HSE06@PBE run on Ga3AlN4 (P3m1), (11-20) surface, 7.9 Å film finished: ionization potential (IP) = 6.63 eV
LAK run on ZrSnS4, two-dimensional structure finished: ionization potential (IP) = 7.01 eV
LDA run on monoclinic FeNbSe4 (Cm, No. 8), two-dimensional structure, 1 ML finished: electronic DOS in a window of about ±0.2 eV centered on the Fermi energy = 0.285 states/eV per atom
PBE+D3(BJ) run on trigonal MoSTe (P3m1, No. 156) finished: atomic volume = 20.3 Å3/atom
PBEsol run on Li3In (Fm-3m), Cd substituting for Li (next to 8 Li), 1 in 24 finished: lattice parameter a = 6.578 Å, average distance from the dopant site to its 8 nearest neighbors = 2.833 Å, ΔV/V (per-atom volumes) = -0.459 %
PBE run on monoclinic TiTaSi4 (C2, No. 5) finished: electronic DOS in a window of about ±0.4 eV centered on the Fermi energy = 0.417 states/eV per atom
LDA run on tetragonal TiVC2 (P4/mmm, No. 123), (110) slab, 6.3 Å thick finished: electron work function = 4.11 eV
r2SCAN run on monoclinic WGeSn (C2/m, No. 12), (100) slab, 13.0 Å thick finished: electron work function = 4.50 eV
r2SCAN run on trigonal GeSi3 (P3m1, No. 156), (11-20) slab, 15.6 Å slab, dangling bonds saturated with H finished: surface formation energy with respect to the bulk and H2 molecules = 0.194 J/m^2
PET-OMat-S (machine-learned potential) run on In (P63/mmc), (10-10) surface, 11.4 Å film finished: surface formation energy = 0.26 J/m^2; vs measured: In (I4/mmm): mean surface energy = 0.63 J/m² (generally measured just below the melting point)
PBE run on ZrMoTe8 (P422) finished: lattice parameter a = 6.566 Å, cell parameter along the c axis = 7.028 Å, ρ_calc = 6.620 g/cc, mean nearest-neighbour distance = 2.869 Å, min. internuclear distance = 2.857 Å
r2SCAN run on monoclinic Na3Y3Se5S (Cm, No. 8) finished: atomic volume = 25.1 Å3/atom